Simulation summary

With HSE06, we obtain for the indium scandium nitride InScN2 (#156) a relative energy taking the P-3m1 atomic ordering with 50% unlike-species pairs as zero of 2.603 meV per atom.